rhombohedral ordered Ba₀.₅Ca₀.₅F(10-10) (R-3m) (5.0 Å film) was studied in SOGGA (remark: doubtful: it includes the strain energy of another functional's geometry), where its γ_surf equals 0.52 J m⁻². Within DFT-PBEsol, tetragonal Ca₄Mg(101) (I4/m) (11.1 Å film) is found to have a γ_surf of 0.65 J m⁻². tetragonal IrCoPtAl(110) (P4mm) (7.8 Å film) was studied in DFT (LDA) (remark: doubtful: it includes the strain energy of another functional's geometry), where its γ_surf equals 2.75 J m⁻². orthorhombic TlCdBr₃(001) (Pnma) (22.8 Å film) was studied in r2SCAN+SOC (remark: doubtful: it includes the strain energy of another functional's geometry), where its γ_surf equals 0.10 J m⁻². orthorhombic ordered Ga₀.₆Al₀.₄P₀.₈Sb₀.₂(010) (Imm2) (7.9 Å film) was studied in PET-MAD-S 1.6 (machine-learned potential), where its γ_surf equals 0.80 J m⁻². Within MS0, tetragonal Ti₃WRu₂(110) (P4/mmm) (4.3 Å film) (remark: doubtful: it includes the strain energy of another functional's geometry) is found to have a γ_surf of 2.67 J m⁻². orthorhombic TaWN₂(110) (Cmc2₁) (12.2 Å film) was studied in r2SCAN+D3(BJ), where its γ_surf equals 2.79 J m⁻². tetragonal BaSrCa₂Sb₂O(100) (I4mm) (7.2 Å film) was studied in DFT-r2SCAN, where its γ_surf equals 0.99 J m⁻². rhombohedral CdInSbSe(11-20) (R3m) (13.4 Å film) was studied in PET-OMat-S (machine-learned potential), where its γ_surf equals 0.25 J m⁻². Within r2SCAN+rVV10, orthorhombic Hf₂CrN₃(001) (Immm) (18.4 Å film) (remark: doubtful: it includes the strain energy of another functional's geometry) is found to have a γ_surf of 3.06 J m⁻². Within DFT-r2SCAN, the (11-20) surface of Sr3InO (P63/mmc) (10.9 Å film) is found to have a γ_surf of 0.76 J m⁻². The (110) surface of MgSc3Ni2 (P4/mmm) (6.7 Å film) was studied in DFT (LDA) (remark: doubtful: it includes the strain energy of another functional's geometry), where its γ_surf equals 1.37 J m⁻². orthorhombic Ag₃AsS₄(100) (Pmn2₁) (11.6 Å film) was studied in r2SCAN+D3(BJ)-ATM, where its γ_surf equals 0.44 J m⁻². tetragonal TaSn₂(101) (I4/mcm) (6.5 Å film) was studied in optB88-vdW (remark: doubtful: it includes the strain energy of another functional's geometry), where its γ_surf equals 1.04 J m⁻². rhombohedral V₄Mo₃(0001) (R-3m) (6.2 Å film) was studied in DFT (LDA) (remark: doubtful: it includes the strain energy of another functional's geometry), where its γ_surf equals 3.64 J m⁻². Within SCAN, rhombohedral RbIrTe₂(11-20) (R-3m) (10.3 Å film) (remark: doubtful: it includes the strain energy of another functional's geometry) is found to have a γ_surf of 0.58 J m⁻². Within SevenNet-0 (machine-learned potential), rhombohedral YNi₄ZnSn₂(11-20) (R-3m) (10.5 Å film) is found to have a γ_surf of 1.03 J m⁻². Within AM05, the (10-10) surface of Mg5Bi (P-62m) (14.4 Å film) (remark: doubtful: it includes the strain energy of another functional's geometry) is found to have a γ_surf of 0.82 J m⁻². Within DFT-HSE06, rhombohedral Sc₃Rh₄Cu(10-10) (R-3m) (6.4 Å film) (remark: doubtful: it includes the strain energy of another functional's geometry) is found to have a γ_surf of 1.99 J m⁻². Within PET-OMat-S (machine-learned potential), the (110) surface of RbUAuSe3 (Cmcm) (11.9 Å film) is found to have a γ_surf of 0.38 J m⁻². orthorhombic Ti₂VSi₃(010) (Amm2) (9.3 Å film) was studied in DFT-HSE06 (remark: doubtful: it includes the strain energy of another functional's geometry), where its γ_surf equals 2.27 J m⁻². Within DFT-HSE06, trigonal CrV₂MoN₄(11-20) (P3m1) (6.8 Å film) (remark: doubtful: it includes the strain energy of another functional's geometry) is found to have a γ_surf of 2.91 J m⁻². monoclinic Bi₃AsTe₃(010) (P2₁/m) (4.3 Å film) was studied in BLYP (remark: doubtful: it includes the strain energy of another functional's geometry), where its γ_surf equals -0.02 J m⁻². Within DFT-PBEsol, the (0001) surface of K2Na2HgAs2 (R-3m) (9.4 Å film) is found to have a γ_surf of 0.12 J m⁻².